{"compound": "MnCl2 surface with (10-14) orientation", "system": "reaction Mn(dmpe)* + 2 Cl* → Mn vacancy + MnCl2(dmpe)(g) (dmpe = 1,2-bis(dimethylphosphino)ethane) at a top Mn atom (originally bonded to 5 Cl), 1.58 nm² surface cell", "method": "ωB97M-V//r2SCAN+rVV10", "remark": "not checked against measurements", "energy change on desorption of the etch product [eV]": 3.35}
{"compound": "tetragonal Os2Al3", "space_group": "I4/mmm", "system": "freestanding 2.12 nm thick membrane with (001) surface orientation, made, 15 atomic planes, Al termination top and bottom, bulk-truncated d12(Al–Os) = 1.26 Å, 300 K, I ∥ [110]", "method": "PBEsol + non-self-consistent spin-orbit coupling on rescaled r2SCAN geometries", "remark": "not checked against measurements", "conductance per unit width in the ballistic limit [G₀/nm]": 14.1, "G_ballistic/A [×10¹⁵ S/m²]": 0.514, "Sharvin conductance per unit area relative to the bulk value": 0.928, "bulk-normalized conductivity (CRTA, same τ as bulk)": 1.13}
{"compound": "an extra Co atom in borophosphosilicate glass with three B and two P to 14 Si", "system": "Fermi level at mid-gap", "method": "r2SCAN+rVV10 on r2SCAN geometries", "remark": "not checked against measurements; the glass is a bond-switching model", "energetically favored charge state [e]": 1}
{"compound": "bare monoclinic WO3(001)", "system": "reaction MeOH → OMe* + H* (dissociative adsorption), 1.08 nm² cell", "method": "transition-state theory on rev-vdW-DF2//r2SCAN+rVV10", "remark": "r2SCAN+rVV10 missed its lab check on barriers; the saddle may be that of another motion", "decadic logarithm of the rate per available site in 1/s, from the gas phase over the barrier, at 1 Torr and 200 °C": 0.7, "decadic logarithm of the rate per available site in 1/s, from the gas phase over the barrier, at 1 Torr and 300 °C": 0.8, "decadic logarithm of the rate per available site in 1/s, from the gas phase over the barrier, at 1 Torr and 400 °C": 0.8, "log10 of the surface reaction rate constant in s⁻¹, starting from the adsorbed state, at 100 °C": -2.2, "log10 of the surface reaction rate constant in s⁻¹, starting from the adsorbed state, at 200 °C": 1.0, "log10 of the surface reaction rate constant in s⁻¹, starting from the adsorbed state, at 300 °C": 3.1}